When Pt-for-Ru substitution in amorphous Ru80P20 (avg. over sites) is calculated with r²SCAN (remark: not checked against measurements; a learned potential made the glass; sites were chosen for an easy hop of the host's atom), the binding energy to a neighbouring Ru vacancy (positive if they attract) is 0.24 eV and the barrier to hop into a neighbouring Ru vacancy is 1.00 eV. We ran BEEF-vdW on rev-vdW-DF2 geometries on an ordered monolayer of the carboxylic acid C13H26O2 (R-COOH → RCOO* + H*, R = dodecyl, H* on a surface anion) on bare wurtzite ZnO(10-10) (4.47 molecules/nm², 3 per cell) (remark: not checked against measurements) and found that its reaction energy per molecule (from the uncoated surface and the gas, negative if favourable) is -2.56 eV.